Computed values

Crystal	Symmetry	Theory	Result
Mn2Fe3Ni5	P4/mmm	DFT (PBEsol)	second-order elastic constant C13 158.8 GPa; second-order elastic constant C33 354.8 GPa; second-order elastic constant C44 156.0 GPa; maximum local spin moment 2.542 μ_B; polycrystalline Poisson's ratio ν (Hill average) 0.268; longitudinal sound speed in the polycrystalline material 6.301 km/s
LuAgSe2	P-421m	DFT (r2SCAN)	second-order elastic constant C13 50.52 GPa; second-order elastic constant C33 91.61 GPa; second-order elastic constant C44 32.98 GPa; polycrystalline Poisson's ratio ν (Hill average) 0.297; longitudinal sound speed in the polycrystalline material 3.713 km/s; transverse elastic wave velocity in the polycrystal 1.994 km/s
BaBi2O4	R-3m	rev-vdW-DF2	second-order elastic constant C13 29.79 GPa; second-order elastic constant C33 60.54 GPa; second-order elastic constant C44 6.26 GPa; polycrystalline Poisson's ratio ν (Hill average) 0.418
MgSc2HfO6	R-3	DFT (r2SCAN)	second-order elastic constant C13 44.52 GPa; second-order elastic constant C33 154.0 GPa; second-order elastic constant C44 47.14 GPa; polycrystalline Poisson's ratio ν (Hill average) 0.250; longitudinal sound speed in the polycrystalline material 6.603 km/s; transverse elastic wave velocity in the polycrystal 3.812 km/s